Calculated properties

Compound  Case  Functional  Remark  Result
aminated monoclinic HfO2(001), with 3.8 bridging NH2 and 3.8 bridging OH per nm²  reaction N-H* + MoO2Cl2 → N-MoO2Cl* + HCl at a full inhibitor layer of aniline (bound by aniline + NH2* → C6H6N* + NH3; 3.8 per nm²), less one molecule per cell,, 1.06 nm² cell, gas at 10 Pa  transition-state theory on ωB97M-V//r²SCAN+rVV10  not checked against measurements; an unconfirmed saddle; the slab has a lower form; with estimated vibrations  log10 of the site-normalised net rate (s⁻¹) at 250 °C, parallel reactions not considered 4.2; log10 of the site-normalised net rate (s⁻¹) at 400 °C, parallel reactions not considered 4.1; log10 of the site-normalised net rate (s⁻¹) at 550 °C, parallel reactions not considered 3.8
bare TiN(100) surface  reaction Ru(tmm)(CO)3 → Ru(tmm)(CO)2* + CO* (Ru(tmm)(CO)3 = tricarbonyl(trimethylenemethane)ruthenium) at a full inhibitor layer of butylsilane (bound by SiH3(nBu) → SiC4H11* + ½ H2; 5.6 per nm²), 10 Pa gas pressure, 1.78 nm² cell  transition-state theory on rev-vdW-DF2//r²SCAN+rVV10  not checked against measurements; from a constrained structure, not a true saddle; with estimated vibrations  log10 of the fraction of impinging molecules that react at 250 °C -60.5
bare ruthenium(0001)  reaction Ru(tmm)(CO)3 → Ru(tmm)(CO)2* + CO* (Ru(tmm)(CO)3 = tricarbonyl(trimethylenemethane)ruthenium) at a full inhibitor layer of (dimethylamino)dimethyl(octyl)silane (bound by SiMe2(nOct)(NMe2) → SiC12H28N* + ½ H2; 1.9 per nm²), 10 Pa gas pressure, 1.57 nm² cell  transition-state theory on optB88-vdW//r²SCAN+rVV10  not checked against measurements; from a constrained structure, not a true saddle; the rate leaves out the wait in a deeper state, so may be far too fast; the top may be a constrained point on the way into the layer; with estimated vibrations  log10 of the site-normalised net rate (s⁻¹) at 150 °C, parallel reactions not considered 4.2; log10 of the site-normalised net rate (s⁻¹) at 250 °C, parallel reactions not considered 3.9; log10 of the site-normalised net rate (s⁻¹) at 350 °C, parallel reactions not considered 3.2
α-cristobalite SiO2(101) slab terminated by single silanols at a coverage of 4.9 nm⁻²  reaction O-H* + Ru(tmm)(CO)3 → O-Ru(CO)3(tmm·H)* (Ru(tmm)(CO)3 = tricarbonyl(trimethylenemethane)ruthenium) at a full inhibitor layer of (dimethylamino)trimethylsilane (bound by SiMe3(NMe2) + H* → SiC3H9* + C2H7N; 2.5 per nm²), less one molecule per cell,, 10 Pa gas pressure, 1.63 nm² cell  transition-state theory on rev-vdW-DF2//r²SCAN+rVV10  not checked against measurements; the product can fall back, so it assumes a further step that takes 1 s; with estimated vibrations  log10 of the site-normalised net rate (s⁻¹) at 150 °C, parallel reactions not considered -10.1; log10 of the site-normalised net rate (s⁻¹) at 250 °C, parallel reactions not considered -10.8; log10 of the site-normalised net rate (s⁻¹) at 350 °C, parallel reactions not considered -11.3
bare copper(110)  reaction [C5H14NSi]* + HfCl4 → Cl* + [C5H14NSi]HfCl3* at a full inhibitor layer of (dimethylamino)trimethylsilane (bound by SiMe3(NMe2) → SiC5H14N* + ½ H2; 1.9 per nm²), supercell area of 1.08 nm²  r²SCAN+rVV10  not checked against measurements; from a constrained structure, not a true saddle; the top may be a constrained point on the way into the layer  E_TS − E(separated reactants) -0.59 eV
W(110), with half a layer of O in threefold hollows (2×1)  reaction [C6H6N]* + Ru(EtCp)2 → EtCp* + [C6H6N]Ru(EtCp) (Ru(EtCp)2 = bis(ethylcyclopentadienyl)ruthenium) at a full inhibitor layer of aniline (bound by aniline → C6H6N* + ½ H2; 3.5 per nm²), less one molecule per cell,, 1.70 nm² cell, gas at 10 Pa  transition-state theory on rev-vdW-DF2//r²SCAN+rVV10  not checked against measurements; a lower path may exist; an inhibitor lifts off the surface, over an unknown barrier; from a constrained structure, not a true saddle; with estimated vibrations  log10(k/s⁻¹) from the adsorbed state at 250 °C -20.5